Compound, Theory, Remark, Result
cubic Pd13Te3 (111)/B2 NdCd (111), r2SCAN+rVV10, -, work of interfacial separation 3.93 J/m^2; shortest interatomic distance across the interface 2.70 Å; work function difference (Pd13Te3 minus NdCd) 2.09 eV
cubic Co2MnSi (110)/face-centered cubic Au (110), r2SCAN+rVV10, -, work of interfacial separation 3.02 J/m^2; shortest interatomic distance across the interface 2.55 Å; work function difference (Co2MnSi minus Au) -0.331 eV
rhombohedral CaCO3 (0001) covered by fcc Cu (111), r2SCAN+rVV10 with HSE06 band edges, this method failed a lab check: a barrier's change between two metals on one substrate, ΦBn 3.98 eV; ΦBp 3.16 eV
F-43m CuCl(110) on P4/nmm AgLaOS(001), r2SCAN+rVV10, -, work of interfacial separation 0.550 J/m^2; shortest interatomic distance across the interface 2.16 Å; interface dipole -0.697 eV